Calculated properties

When the reaction Al(CH3CH(CH2)CH3)3* → Al(CH3CH(CH2)CH3)2* + CH3CH(CH2)CH3* on Al/Cu-terminated θ-CuAl2(101) is calculated with rev-vdW-DF2, the Al-C separation at the saddle point for the dissociating bond is 2.10 Å, the magnitude of the TS imaginary frequency with the slab atoms held fixed is 46 cm^-1, the Bader charge on the adsorbate in the transition state (net) is -0.20 e and the ZPE(TS) − ZPE(reactant state) is 0.01 eV.
We ran rev-vdW-DF2 on Al(CH$_{2}$CHCH$_{2}$)(C$_{2}$H$_{5}$)* dissociation to Al(C$_{2}$H$_{5}$)* + CH$_{2}$CHCH$_{2}$* on Ni$_{2}$Al$_{3}$(10-11)-Al (remark: the saddle has no imaginary mode on a rigid slab) and found that its Al-C separation at the saddle point for the dissociating bond is 2.73 Å, its Bader charge on the adsorbate in the transition state (net) is -1.71 e and its ZPE(TS) − ZPE(reactant state) is -0.01 eV.
When the reaction Al(hfac)(CH3)* → Al(hfac)* + CH3* on Rh(100) (hfac: hexafluoroacetylacetonate) is calculated with rev-vdW-DF2, the Al-C separation at the saddle point for the dissociating bond is 2.62 Å, the magnitude of the TS imaginary frequency with the slab atoms held fixed is 127 cm^-1, the Bader charge on the adsorbate in the transition state (net) is 0.19 e and the ZPE(TS) − ZPE(reactant state) is -0.08 eV.